Computed values

At the HISS level, the (11-20) surface of Sr2Ca4La (P3m1) (9.7 Å film) shows a calculated band gap of 0.0 eV.
At the HSE level, the Sc2WBiO8 (010) surface (No. 65) (6.9 Å film) shows a calculated band gap of 0.0 eV.
According to HSE, the (001) surface of Pd3CuZn (Cmcm) (6.1 Å film) has a calculated band gap of 0.0 eV.
According to HSE, the Na2PtS2 (010) surface (No. 71) (13.2 Å film) has a calculated band gap of 1.6 eV.
At the GGA-PBEsol level, ZnAlInSiN4 (No. 82) (remark: doubtful: it relaxed to a cell whose proportions differ from the given one's by over 8%) shows a calculated band gap of 2.1 eV.
According to HSE, the Sr2Zn3As2O2 (100) surface (No. 139) (8.1 Å film) has a calculated band gap of 1.2 eV.
According to GGA-PBEsol, the Fe4IrAl5 (110) surface (No. 123) (6.1 Å film) has a calculated band gap of 0.0 eV.
According to HSE, the Ta4Al5 (110) surface (No. 139) (12.5 Å film) has a calculated band gap of 0.0 eV.